Calculated properties

compound & system & theory & remark & result \\
\hline
rearranged form of fluorinated monoclinic HfO2(-111), with F, then modified (O replaced by 2 F: 4.6 per nm²) & recoil ejection of HfF4 from the surface, kick along the outward normal to the group HfF4 as a whole with ligands that it shared with its neighbours, which has 2 Hf-F and 2 F-Hf bonds to the surface and whose Hf lies 1.26 Å below the highest atom, 1.31 nm² cell at 0 K & RPBE on r2SCAN geometries & not checked against measurements & unrelaxed binding energy of HfF$_{4}$ (cost of removal as a neutral unit, all atoms fixed) 3.96 eV \\
Br/Si(100) at a coverage of 10.2 nm⁻² (substrate initially bare with p(2×2) buckled dimers) & recoil ejection of SiBr3 from the surface, kick along the outward normal to the group SiBr3 as a whole, which has 1 Si-Si bond to the surface and whose Si lies 1.15 Å below the highest atom, 1.18 nm² cell at 0 K & r2SCAN+rVV10 on r2SCAN geometries & the same calculation in r2SCAN missed its lab check on differences between elements' cohesive energies & unrelaxed binding energy of SiBr$_{3}$ (cost of removal as a neutral unit, all atoms fixed) 2.74 eV \\
hydrogen-terminated Si$_{0.5}$Ge$_{0.5}$ (100) in the 2×1 reconstruction with singly capped dimer atoms & recoil ejection of SiH from the surface, kick 50° from the outward normal at a random open azimuth to the group SiH as a whole, which has 3 Si-Ge bonds to the surface and whose Si lies 1.47 Å below the highest atom, 1.22 nm² cell at 0 K & r2SCAN+rVV10 on r2SCAN geometries & not checked against measurements & unrelaxed binding energy of SiH (cost of removal as a neutral unit, all atoms fixed) 6.67 eV \\
surface obtained by adding 1.2 O atoms per nm² to bare Al(111) & recoil ejection of Al from the surface, kick along the outward normal to the Al atom, which has 9 Al-Al and 1 Al-O bonds to the surface and lies 0.76 Å below the highest atom, 0.83 nm² cell at 0 K & PBEsol on r2SCAN geometries & the same calculation in r2SCAN missed its lab check on differences between elements' cohesive energies & ΔE for removal of neutral Al to infinity (all atoms frozen) 5.10 eV \\
initially clean Ge(100)-p(2×2) (asymmetric dimers) with 6.3 HF/nm² added & recoil ejection of GeF2 from the surface, kick along the outward normal to the group GeF2 as a whole, which has 2 Ge-Ge bonds to the surface and whose Ge lies 3.38 Å below the highest atom, 1.28 nm² cell at 0 K & r2SCAN+rVV10 on r2SCAN geometries & the same calculation in r2SCAN missed its lab check on differences between elements' cohesive energies & unrelaxed binding energy of GeF$_{2}$ (cost of removal as a neutral unit, all atoms fixed) 2.99 eV \\
monolayer of MoS2, then modified (S replaced by F: 1.4 per nm²) & recoil ejection of MoF from the surface, kick along the outward normal to the group MoF as a whole with ligands that it shared with its neighbours, which has 5 Mo-S and 2 F-Mo bonds to the surface and whose Mo lies 1.58 Å below the highest atom, 1.40 nm² cell at 0 K & RPBE on r2SCAN geometries & not checked against measurements & unrelaxed binding energy of MoF (cost of removal as a neutral unit, all atoms fixed) 10.63 eV \\
bare cubic TaN(100) & recoil ejection of Ta from the surface, kick along the outward normal to the Ta atom, which has 5 Ta-N bonds to the surface and lies 0.35 Å below the highest atom, 0.77 nm² cell at 0 K & r²SCAN & not checked against measurements; r2SCAN probably overstates the slab's magnetism & ΔE for removal of neutral Ta to infinity (all atoms frozen) 9.26 eV \\